Calculated properties

NaLiO in Cmmm by MACE-MPA-0+D3(BJ) (machine-learned potential) (remark: doubtful: the cell and its end members may not have kept one structure) → ΔH_mix relative to Li2O (P42/mnm) and Na2O (P42/mnm) 31.90 meV/atom
NaLi7O4 in Imm2 by MACE-MPA-0+D3(BJ) (machine-learned potential) (remark: doubtful: the cell and its end members may not have kept one structure) → ΔH_mix relative to Li2O (P42/mnm) and Na2O (P42/mnm) 28.43 meV/atom